Simulation summary

crystal & space group & case & method & remark & result \\
\hline
ScHfIrRh & F$\bar{4}$3m, cubic & Rh-site Ru, 1-in-8 replacement & r²SCAN & - & unit-cell parameter a 6.470 Å; average of the 8 shortest interatomic distances from the doping site 2.795 Å; volume change per atom -0.180 % \\
Hf2MoC2N & Imm2 & - & r²SCAN+SOC & - & D(E) averaged from about 0.4 eV below to about 0.4 eV above E$_F$ 0.338 states/eV per atom \\
Cs$_3$TlCd$_2$Ti$_2$O$_8$ & P$\bar{4}$, tetragonal & - & r²SCAN & - & atomic volume 20 Å^3/atom \\
Heusler TiCo2Al & Fm-3m & Sc substituting for Ti, 1 in 8 & r²SCAN+rVV10 & - & D(E) averaged from about 0.4 eV below to about 0.4 eV above E$_F$ 0.362 states/eV per atom; degree of spin polarisation around E$_F$ 82.25 %; total spin moment per cell 7 μ_B; maximum site-projected spin moment 0.763 μ_B \\
RuCo$_2$NiAl$_4$ & P4/mmm, tetragonal & neutral N interstitial, 32-site supercell, all Δμ = 0 relative to the elemental phases & DFT-LDA & doubtful: it includes the strain energy of another functional's geometry & formation energy E$_f$ 0.4 eV \\
(101) Ca$_4$InSb surface & P4/mmm, tetragonal & thickness t = 12.9 Å & GGA-PBEsol & - & workfunction 2.4 eV \\
Ni$_3$O$_4$ & Cmmm, orthorhombic & neutral missing Ni atom (site 2 of 2), periodic cell with 28 atoms & r²SCAN & doubtful & mean outward relaxation of the nearest neighbours around the defect 0.101 Å; greatest distance moved by any host atom 0.130 Å \\
KRbSn$_2$S$_2$O & C2/m, monoclinic & - & GGA-PBEsol & doubtful: the cell and its end members may not have kept one structure & energy of mixing ΔE$_{mix}$ (reference states: KRbSn$_2$O$_3$ and KRbSn$_2$S$_3$, both in space group R$\bar{3}$m) -4.593 meV per atom \\
BeZn$_3$S$_4$ & I$\bar{4}$2m, tetragonal & - & GGA-PBEsol & - & harmonic average of the effective mass of holes over crystal directions 0.419 mₑ; G$_{VRH}$ 40.66 GPa; modulus of elasticity (Hill average) 104.9 GPa; c$_{11}$ 118.3 GPa; c$_{12}$ 65.76 GPa \\
Y$_3$TaO$_7$ & P$\bar{1}$, triclinic & O-site Cl (site 1 of 7), 1-in-28 replacement & HSE & - & substitution energy E$_{sub}$ 3.6 eV \\
ZnCdHgS$_3$ & Cc, monoclinic & - & GGA-PBEsol & - & harmonic average of the effective mass of holes over crystal directions 0.255 mₑ; G$_{VRH}$ 21.28 GPa; modulus of elasticity (Hill average) 57.65 GPa; Γ-point frequency of the computational cell's topmost phonon branch 314.5 cm⁻¹; energy of mixing ΔE$_{mix}$ (reference states: Cd$_2$HgS$_3$ and Zn$_2$HgS$_3$, both in space group Cmc21) 1.375 meV per atom; Poisson's ratio (Hill) 0.355 \\
HfMo2Ga2 & P4/mbm & (101) surface, 10.6 Å film & HSE & - & calculated E$_{gap}$ 0.0 eV \\
PoGa$_2$Se$_4$ & I4/m, tetragonal & - & N12-SX & - & calculated minimum direct band gap 2.646 eV \\
(001) CdSnGe$_2$O$_6$ surface & C2/c, monoclinic & thickness t = 10.5 Å & r²SCAN & - & calculated E$_{gap}$ 2.0 eV \\
HgMnF6 & R-3 & neutral F interstitial, 32-atom cell, from the pure elements & r²SCAN & - & formation energy E$_f$ 0.9 eV \\
LaAc & P4/mmm, tetragonal & - & MACE-MPA-0 (machine-learned potential) & doubtful: the cell and its end members may not have kept one structure & alloy formation energy referenced to the Fm$\bar{3}$m phases of actinium and lanthanum 7.195 meV per atom \\